## α-yttrium sulfofluoride in P4/nmm
r2SCAN meta-GGA results
magnetic moment: 0.0 Bohr magnetons per atom

## ThW2O8 in P-3m1
rev-vdW-DF2 results
magnetic moment: 0.0 Bohr magnetons per atom

## Mg15Os6As2H36 in Imm2
r2SCAN meta-GGA results
magnetic moment: 0.0 Bohr magnetons per atom

## sinhalite (MgAlBO4)
r2SCAN meta-GGA results
magnetic moment: 0.0 Bohr magnetons per atom

## Ba2RhTaO6 in P4/mmm
r2SCAN meta-GGA results
magnetic moment: 0.0 Bohr magnetons per atom

## HgCrO2F4 in C2
r²SCAN+rVV10 results
magnetic moment: 0.0 Bohr magnetons per atom

## IrCu4Zn in P-6
r2SCAN meta-GGA results
magnetic moment: 0.0 Bohr magnetons per atom

## yttrium monoaluminate in Imma
r2SCAN meta-GGA results
magnetic moment: 0.0 Bohr magnetons per atom

## PrScPt in I4/mmm
r2SCAN meta-GGA results
remark: 4f moments left out
magnetic moment: 0.0 Bohr magnetons per atom

## Be3(BO3)2 in I-43m
r2SCAN meta-GGA results
magnetic moment: 0.0 Bohr magnetons per atom

## Y6Mg7Ga8O28 in P-1
r2SCAN meta-GGA results
magnetic moment: 0.0 Bohr magnetons per atom

## Mg2OCl2 in R-3m
optB86b-vdW results
magnetic moment: 0.0 Bohr magnetons per atom

## TiNbMoB6 in R3m
r2SCAN meta-GGA results
magnetic moment: 0.0 Bohr magnetons per atom

## AuO in C2/m
r2SCAN meta-GGA results
magnetic moment: 0.0 Bohr magnetons per atom

## Ni3GaBi2 in R-3m
r2SCAN meta-GGA results
magnetic moment: 0.0 Bohr magnetons per atom

## Y2NiRu in Fm-3m
r2SCAN meta-GGA results
magnetic moment: 0.1 Bohr magnetons per atom

## HgPd3Te2 in P-3m1
r²SCAN+rVV10 results
magnetic moment: 0.0 Bohr magnetons per atom

## ThRuGe2 in Pnma
DFT (PBEsol) results
magnetic moment: 0.0 Bohr magnetons per atom

## CaRhF5 in C2/c
r2SCAN meta-GGA results
magnetic moment: 0.0 Bohr magnetons per atom

## Li7Mg4Rh11Ga22 in C2/m
BEEF-vdW results
magnetic moment: 0.0 Bohr magnetons per atom

## EuThF6 in P-6m2
r2SCAN meta-GGA results
remark: the magnetic order is undecided
magnetic moment: 0.8 Bohr magnetons per atom

## Li2PbCl6 in C2
r²SCAN+rVV10 results
magnetic moment: 0.0 Bohr magnetons per atom

## LiInO2 in R-3m
r2SCAN meta-GGA results
magnetic moment: 0.0 Bohr magnetons per atom

## ReIr2 in I4/mmm
DFT (PBE) results
magnetic moment: 0.0 Bohr magnetons per atom

## FeOCl-type zirconium chloronitride
r²SCAN+rVV10 results
magnetic moment: 0.0 Bohr magnetons per atom

## CsAu(BrO3)4 in C2
r2SCAN meta-GGA results
magnetic moment: 0.0 Bohr magnetons per atom

## BaSeS in C2/m
r²SCAN+rVV10 results
magnetic moment: 0.0 Bohr magnetons per atom

## ScW2B4 in Immm
r2SCAN meta-GGA results
magnetic moment: 0.0 Bohr magnetons per atom

## CaNi2As2 in I4/mmm
DFT (PBE) results
magnetic moment: 0.0 Bohr magnetons per atom

## defect chalcopyrite HgAl2Se4 in I-4
vdW-DF-cx results
magnetic moment: 0.0 Bohr magnetons per atom

## Na2Ti8Os5Rh4 in I4/mmm
r²SCAN+rVV10 results
magnetic moment: 0.0 Bohr magnetons per atom

## SmRh2Ge2 in I4/mmm
r2SCAN meta-GGA results
remark: 4f moments left out
magnetic moment: 0.0 Bohr magnetons per atom